Computed values

| Formula | Symmetry | System | Functional | Remark | Result |
|---|---|---|---|---|---|
| UCuP₂ | #139 | - | r2SCAN meta-GGA | - | near-Fermi-level density of states (DOS, window half-width ≈ 0.4 eV) 0.744 states/eV per atom; spin polarisation in the vicinity of the Fermi level 64.02 %; largest atomic spin magnetic moment 1.950 μB |
| TaPtTe₅ | #63 | neutral point defect Te_Pt, 42-atom simulation cell | vdW-DF | doubtful | near-Fermi-level density of states (DOS, window half-width ≈ 0.4 eV) 0.338 states/eV per atom |